Simulation summary

Y3N2 (space group R-3m, rhombohedral) by r2SCAN+rVV10 (remark: the magnetic order is undecided) → magnetic moment per atom 0.03 μ_B/atom
Sr3Zr4V(AsO4)8 (space group C2, monoclinic) by r2SCANh → volume per atom 14.3 Å^3/atom
YCo2GeC (space group Cmcm, orthorhombic) by DFT-r2SCAN → magnetic moment per atom 0.00 μ_B/atom
tetragonal BaNi2As2, (103) face by the study of adsorption in BEEF-vdW (on RPBE's structures) → σ_BEEF-vdW(ΔE_ads(H)) 0.08 eV, σ_BEEF-vdW(ΔE_ads(S)) 0.16 eV, BEEF-vdW ensemble standard deviation of E_ads(H) − E_ads(S) 0.18 eV